DFT results

According to HSE, half-Heusler BiPdLu has a softest optical mode frequency at q = 0 (negative if unstable) of 115.8 1/cm.

According to HISS, Al2AgCuMg2 (C2/m, no. 12) has a near-Fermi-level density of states (DOS, window half-width ≈ 0.4 eV) of 0.208 states/eV per atom, a highest Gamma-point phonon wavenumber of the calculated cell of 418.2 1/cm and a mixing energy relative to MgCuAl and MgAgAl in the Imma structure of 7.134 meV atom⁻¹.

At the HSE level, Sc4Sb3S (Cmmm, no. 65) shows a volume of 23.3 Å3/atom.

At the SCAN+rVV10 level, bridgmanite (magnesium metasilicate) shows a formation energy from the elements of -3.01 eV per atom. Experimentally, it has a formation enthalpy of -1457 kJ/mol (Mg-perovskite, 298 K).

At the MS1 level, AuPdCa2P2 (P-6m2, no. 187) shows a theoretical electronic band gap of 0.00 eV.

At the HSE level, W2Ta2S7Se (P3m1, no. 156) shows a theoretical electronic band gap of 0.00 eV.

At the GGA-PBEsol level, Cu2KSbSe4 (I-42m, no. 121) shows a near-Fermi-level density of states (DOS, window half-width ≈ 0.2 eV) of 0.089 states/eV per atom.

At the HSE level, CoCdOS (P4/nmm, no. 129) (remark: doubtful) shows a formation energy from the elements of -0.86 eV per atom.